formula	space group	system	method	remark	result
Y2HfNbSi2	No. 115	-	DFT-r2SCAN	-	DOS near E_F (about ±0.2 eV) 0.716 states/eV per atom; Drude plasma energy ħω_p averaged over directions 2.573 eV; Drude ħω_p (ab-plane component) 2.852 eV; c-axis Drude plasma frequency 1.897 eV; orientationally averaged ρλ figure of merit 25.23 10⁻¹⁶ Ω m²; ρ_0λ within the basal plane 20.34 10⁻¹⁶ Ω m²
NaCuSe	No. 63	at 8 GPa	DFT-r2SCAN	doubtful: two programs disagree under PBEsol	wavenumber of the lowest-lying optical phonon at the Brillouin zone centre (negative if imaginary) 49.23 cm-1
GaAuBi2	R3m	at 1.5 GPa	DFT-r2SCAN	-	volume change -3.109 %
Ta4CuIrAl4	No. 38	-	DFT-PBEsol	-	Θ_D (elastic) 346.9 K